{"formula": "β-Si3N4", "case": "sulfur replacing nitrogen (site 1 of 2), site fraction 1/24", "xc": "PBE0@PBE", "theoretical maximum gap around the Fermi energy [eV]": 3.616, "theoretical HOMO-LUMO gap [eV]": 1.491, "net μ_spin per cell [Bohr magnetons]": 1, "max. atomic spin moment m_s [Bohr magnetons]": 0.048, "experimental value": "undoped Si3N4 (amorphous): band gap = 5.0 eV (stoichiometric)"}